First-principles data

[r2SCAN+rVV10] a free-standing (001) film of 2 cation layers cut from polar orthorhombic (Pca21) HfO2, polar axis c, with 1 × (OH⁻ added on the positive face and H⁺ added on the negative face) per 26 Å² cell (remark: not checked against measurements): surface energy per unit area (mean of both faces, relative to the crystal and free H2O at 0 K) = 1.43 J m-2, relative energy (references: bulk monoclinic P21/c and free H2O, 0 K) = 1215.0 meV per cation, bulk energy of the parent phase with respect to monoclinic P21/c bulk = 44.8 meV per cation